At the optB88-vdW on rev-vdW-DF2 geometries level, an ordered monolayer of the alcohol C10H5F17O (R-OH → RO* + ½ H2, R = 1H,1H,2H,2H-perfluorodecyl) on clean Rh(111) single-crystal surface (2.68 molecules per nm², 1 per cell) (remark: this kind of calculation missed its lab check; such changes were mostly too negative; noisy by about 0.05 eV) shows a work function shift relative to the uncoated surface of -0.68 eV. According to rev-vdW-DF2, an ordered monolayer of the sulfonic acid C4H10O3S (R-SO3H → RSO3* + ½ H2, R = butyl) on clean RuAl(110) surface (3.99 molecules per nm², 1 per cell) (remark: this kind of calculation missed its lab check; r2SCAN+rVV10's magnetism here may be an artefact; such changes were mostly too negative) has a work function shift relative to the uncoated surface of -0.66 eV. According to r2SCAN+rVV10 on rev-vdW-DF2 geometries, an ordered monolayer of the carboxylic acid C19H38O2 (R-COOH → RCOO* + H*, R = octadecyl, H* on a surface anion) on bare (1-102) surface of α-Al2O3 (2.74 molecules per nm², 2 per cell) (remark: this kind of calculation missed its lab check; such changes were mostly too negative) has a change in work function after coating, taken as the vacuum-level step with band bending neglected of -1.06 eV. At the rev-vdW-DF2 level, an ordered monolayer of the sulfonic acid C10H5F17O3S (R-SO3H → RSO3* + H*, R = 1H,1H,2H,2H-perfluorodecyl, H* on a surface anion) on (001) face of bare monoclinic HfO2 (2.53 molecules per nm², 2 per cell) (remark: this kind of calculation missed its lab check; such changes were mostly too negative; the surface may rebuild to a lower form; includes a rearrangement of the surface) shows a change in work function after coating, taken as the vacuum-level step with band bending neglected of -0.54 eV. At the BEEF-vdW on rev-vdW-DF2 geometries level, an ordered monolayer of the phosphonic acid C11H25O3P (R-PO(OH)2 → RPO3H* + ½ H2, R = undecyl) on clean Au(111) single-crystal surface (3.43 molecules per nm², 1 per cell) (remark: this kind of calculation missed its lab check; such changes were mostly too negative; without the herringbone reconstruction) shows a work function shift relative to the uncoated surface of -0.52 eV. At the BEEF-vdW on rev-vdW-DF2 geometries level, an ordered monolayer of the thiol C10H5F17S (R-SH → RS* + H*, R = 1H,1H,2H,2H-perfluorodecyl, H* on a surface anion) on bare rutile TiO2(110) (2.61 molecules per nm², 1 per cell) (remark: this kind of calculation missed its lab check; sensitive to the slab's thickness; such changes were mostly too negative) shows a change in work function after coating, taken as the vacuum-level step with band bending neglected of 0.30 eV. According to BEEF-vdW on rev-vdW-DF2 geometries, an ordered monolayer of the phosphonic acid C11H26NO3P (R-PO(OH)2 → RPO3H* + H*, R = 11-aminoundecyl, H* on a surface anion) on bare rutile SnO2(110) (2.33 molecules per nm², 1 per cell) (remark: this kind of calculation missed its lab check; sensitive to the slab's thickness; such changes were mostly too negative; protons moved, so the layer isn't quite the equation's product; may be far off, as the layer closes the slab's gap) has a change in work function after coating, taken as the vacuum-level step with band bending neglected of -1.25 eV. According to BEEF-vdW on rev-vdW-DF2 geometries, an ordered monolayer of the sulfonic acid C4H10O3S (R-SO3H → RSO3* + H*, R = butyl, H* on a surface anion) on clean AlN(10-10) surface (2.59 molecules per nm², 2 per cell) (remark: this kind of calculation missed its lab check; such changes were mostly too negative) has a change in work function after coating, taken as the vacuum-level step with band bending neglected of -0.29 eV.